Compound  Symmetry  System  lab value  Method  Result
orthorhombic Si2CGe  Pmn2_1, #31  (100) surface, 9.9 Å slab  -  PBE+D3  calculated band gap 0.37 eV
Ba2ZrNbO6  P4/mmm  -  -  GGA-PBE  unit cell dimension a 5.911 Å; c-axis length 4.177 Å; calculated density 6.312 g cm⁻³; average nearest-neighbor distance 2.241 Å; average distance from Nb to its 6 nearest neighbors 2.061 Å
Hf8Al3Ge  P422  In substituting for Al (site 2 of 3), 1 in 6  -  GGA-PBE  D(E) averaged from about 0.4 eV below to about 0.4 eV above EF 0.812 states/eV per atom
orthorhombic Ga3PSb2  Imm2, #44  (100) surface, 4.2 Å slab  -  r²SCAN  CBM depth below vacuum 3.76 eV
cubic GeSi3C4  P-43m, #215  -  -  GFN1-xTB (tight binding)  calculated band gap 2.22 eV
TiSi2-type titanium digermanide  -  (100) surface, 6.3 Å slab  -  GGA-PBEsol  average nearest-neighbor distance 2.544 Å; distance between the top and bottom atomic planes of the slab 5.058 Å; shortest interatomic distance 2.507 Å
rhombohedral Zn3In2O6  R3m, #160  aluminum substituting for zinc (site 3 of 3), Al doping level: 16.7%  -  GGA-PBEsol  unit cell dimension a 3.350 Å; c-axis length 42.32 Å; average distance from the impurity site to the 4 nearest atoms 1.906 Å; lattice volume change on a per-atom basis -1.482 %
hafnium(IV) telluride  -  neutral tellurium-on-hafnium antisite in a sheet, cell size N_atoms = 36  -  GGA-PBEsol  calculated ε(lowest unoccupied) − ε(highest occupied) 0.032 eV
rhombohedral scandium orthoaluminate  R3c, #161  (11-20) surface, 5.1 Å slab  -  r2SCAN0  ionization potential (IP) 8.12 eV
hafnon (hafnium orthosilicate)  -  (110) surface, 7.0 Å slab  -  HSE06@PBE  calculated direct gap Eg,dir 5.963 eV
bcc indium metal  -  (111) surface, 9.9 Å slab  In (I4/mmm): work function 4.09 eV (polycrystal, photoelectric effect)  r2SCAN+rVV10  work function φ 3.95 eV
InGaAlN3  P3m1  Si substituting for Al, 1 in 4  -  GGA-PBEsol  ΔE_sub 1.55 eV
rhombohedral SnBiSbTe4  R3m, #160  freestanding sheet, 1-layer  -  GGA-PBE  calculated band gap 0.73 eV
trigonal Ga5BAs6  P3m1, #156  magnesium substituting for boron, 1-in-4 replacement  -  GGA-PBEsol  unit cell dimension a 3.971 Å; c-axis length 19.28 Å; average distance from the dopant atom to the nearest neighboring atom 2.537 Å; lattice volume change on a per-atom basis 2.148 %
BiSbSeTe2  -  sheet  -  DFT-LDA  ionization potential (IP) 5.17 eV
Pb2TeS  R-3m  (11-20) surface, 4.4 Å film  -  HSE  ionization potential (IP) 5.18 eV